Computed values

Experiment gives AlAgTe2 (I-42d) a band gap of 2.35 eV (chalcopyrite). When chalcopyrite AlAgTe2 is calculated with HSE06, the calculated max. energy gap near EF is 2.087 eV and the calculated occupied-unoccupied gap is 2.087 eV.